Simulation summary

When 1L-h-BN supported on Cr(100) is calculated with r2SCAN+rVV10 with HSE06 band edges, the E_c − E_F at the interface is 2.014 eV and the E_F − E_v at the interface is 3.607 eV.